ScPdLaSe<sub>3</sub> (P2<sub>1</sub>/m, No. 11), holes
functional: HSE06 with spin–orbit coupling
highest power factor over relaxation time (300 K): 4.1 ×10¹⁰ W/(m K² s)
highest power factor over relaxation time (600 K): 9.7 ×10¹⁰ W/(m K² s)
highest power factor over relaxation time (900 K): 12 ×10¹⁰ W/(m K² s)